Calculated properties

DFT (r2SCAN) predicts that intermetallic Pt5Al (space group C2/m, #12) has a mean atoms-in-molecules (AIM) charge on Pt of -0.44 e and a mean atoms-in-molecules (AIM) charge on Al of 2.21 e.
DFT (r2SCAN) predicts that AuSiF6 (space group P-1, #2) has an energy above the ground-state hull of 54 meV atom⁻¹, an energy of cohesion of 4.12 eV atom⁻¹, a mass density of 5.58 g/cm3 and a formation energy per atom including spin-orbit coupling of -2.448 eV atom⁻¹.
r2SCAN+U gives CuRa2Si2O7 (space group P-421m, #113) a mean Cu spin magnetic moment including the spin polarization it induces of 1 μ_B.
r2SCAN shifted to the HSE06 gap predicts that the lithium copper chromium oxide Li4Cu3CrO8 (space group R-3m, #166) has a RI (long-wavelength limit) of 2.69, an optical dielectric constant of 7.23, a 589 nm refractive index of 3.59, a birefringence in the long-wavelength limit of 0.539, a refractive-index anisotropy at 589 nm of 1.647 and a threshold energy for direct absorption of 1 per micrometer of 1.63 eV.
DFT (r2SCAN) gives Pd2CuAl3 (space group P-3m1) a bulk elastic modulus of 161 GPa.
DFT (r2SCAN) gives intermetallic CrRh4Ir (space group Cmmm, #65) a Vzz(Cr) of 0.41 ×10²¹ V/m², an EFG asymmetry parameter η at the Cr site of 0.26, an absolute value of eQV_zz/h at the chromium nucleus of 1.48 MHz and a maximum chromium nuclear quadrupole resonance (NQR) frequency of 0.747 MHz.
r2SCAN+U gives the ytterbium palladium tungsten oxide Yb2PdWO6 (space group C2/m, #12) an absolute local spin moment on Yb including SOC of 0.40 μ_B, an absolute local spin moment on Pd including SOC of 0.66 μ_B and a spin contribution to the total magnetic moment with SOC of 1.76 μB per formula unit.
r2SCAN+U gives LiFeGeO4 (space group Imma) a formation energy per atom of -1.95 eV atom⁻¹.